Computed values

Compound & Symmetry & System & Theory & Remark & Result \\
\hline
rock-salt yttrium(III) nitride & - & - & rev-vdW-DF2 & without LO-TO splitting & highest zone-center phonon frequency 185 cm-1 \\
SnKP & P6$_{3}$mc, #186 & - & PET-OMAD-S+D3(BJ) (machine-learned potential) & - & shear modulus (Hill average) 18.57 GPa; Young's modulus (Hill average) 47.19 GPa; elastic constant C11 61.25 GPa; elastic constant C12 25.00 GPa; elastic constant C13 23.61 GPa; elastic constant C33 45.14 GPa \\
Zn3S2Se & I-4m2 & -1.5% biaxial strain in the (001) plane, other dimensions held & r2SCAN & - & hole mass (harmonic mean over directions) 0.372 m_e; energy relative to the unstrained cell 5.133 meV/atom; mean in-plane stress, positive in tension -2.588 GPa \\
LiInO & P4/mmm, #123 & - & MACE-MPA-0 (machine-learned potential) & - & elastic Debye temperature 329.2 K \\